Calculated properties

* Rb6AgCl5 (space group C2/m): DFT-HSE06 computed band gap 3.32 eV
* CaAgAu4In2 (space group R-3m): DFT-r2SCAN imaginary part of the interband dielectric function at 3 eV 7.0, imaginary part of the interband dielectric function at 5 eV 4.9
* BiIrCl6 (space group C2), 193Ir Mössbauer spectrum: r2SCAN+rVV10 Ir Mössbauer isomer shift with respect to iridium metal -2.01 mm/s
* OsHg2Na2O6 (space group C2/m): DFT-r2SCAN n(Hg 5d) per atom summed over filled states 9.6, centroid of the occupied Hg 5d PDOS (E_VBM = 0) -7.33 eV, n(Os 5d) per atom summed over filled states 5.1, centroid of the occupied Os 5d PDOS (E_VBM = 0) -5.00 eV, n(O 2p) per atom summed over filled states 4.9, centroid of the occupied O 2p PDOS (E_VBM = 0) -3.60 eV
* La6CoRu2Au (space group R3): DFT-r2SCAN shear modulus μ 13.2 GPa, Young's modulus (Y) 35.9 GPa, Poisson ratio 0.36, crystal density 7.30 g cm⁻³, B 43.4 GPa, universal anisotropy index (5G_V/GR + KV/KR − 6) 0.86
* Mn5Cd3Cl16 (space group Cm): r2SCAN+U opposite-spin valence band edge below the VBM 0.09 eV, opposite-spin conduction band edge above the CBM 0.04 eV
* IrAgCl6 (space group C2): r2SCAN+rVV10 average Bader volume of Ag 16.3 Å3, average Bader volume of Ir 13.8 Å3, average Bader volume of Cl 26.4 Å3
* FeW3P6O24 (space group P1): r2SCAN+U shortest P–O distance 1.49 Å, shortest W–O distance 1.89 Å, shortest Fe–O distance 1.98 Å